DFT results

Pb2SrSi2 (space group P-3m1) by SCAN → E_form -0.01 eV atom⁻¹
WVZr2Se8, nanosheet, +2.4% biaxial strain in its plane by DFT (PBEsol) (remark: not the ground state; doubtful) → net magnetic moment μ 0.16 Bohr magnetons per atom
Ga3InSe2S2 (space group P3m1) by PBE+D3(BJ) → average volume per atom 24.2 Å³ per atom
Al2Au2Th (space group P4/nmm), -0.75% biaxial strain in the (110) plane by DFT (PBEsol) → lowest zone-centre optic mode frequency (negative when imaginary) 52.50 cm^-1
FeCoPtNi (space group Pmmm), +0.75% uniaxial strain along [010] by DFT (PBEsol) → a-axis lattice constant 3.578 Å, b 3.644 Å, length of lattice vector c 3.687 Å, ρ 12.73 g/cm^3, mean nearest-neighbour distance 2.553 Å, shortest Ni–neighbor distance in the first coordination shell 2.553 Å
C, sheet, +4.8% uniaxial strain in its plane, at right angles to a shortest lattice vector, other dimensions held by DFT (PBE) (remark: doubtful) → work function φ 4.42 eV
Ti3WHfC5 (space group R3m), +2% uniaxial strain along [0001] by PET-OMAD-S (machine-learned potential) → strain energy per atom 4.369 meV per atom, stress along the uniaxial loading direction (positive for tension) 6.918 GPa
Pb2ZrSnO6 (space group P4mm) by DFT (PBEsol) (remark: without LO-TO splitting) → highest Γ-point phonon frequency 720 cm^-1
PNbS4 (space group I-4), -1% biaxial strain in the (001) plane by r2SCAN meta-GGA (remark: without LO-TO splitting) → highest Γ-point phonon frequency 441 cm^-1
Ti2LaNaO6 (space group I-42m) by DFT (PBE) → average volume per atom 11.8 Å³ per atom
rutile NiF2 (space group P4_2/mnm), -1.6% biaxial strain in the (001) plane by DFT (PBEsol) → calculated energy band gap 1.15 eV [experiment: unstrained NiF2 (P42/mnm): band gap 9.0 eV]
Zn2BeSSe2 (space group P3m1) by PBEsol+U → average electronic part of the relative permittivity 6.324, n∞ (orientational average) 2.515, refractive index difference ne − no 0.001
Ga2In4P3Sb2As (space group Cm) by DFT (PBEsol) → calculated energy band gap 0.00 eV
Zn2SSe (space group P3m1) by DFT (PBE) → K0 63 GPa
NaLiHfMoO6 (space group R3) by DFT (PBE) (remark: doubtful: it includes the strain energy of another functional's geometry) → E_form -2.46 eV atom⁻¹
TiSiO4 (space group Cmmm) by revPBE → calculated energy band gap 1.17 eV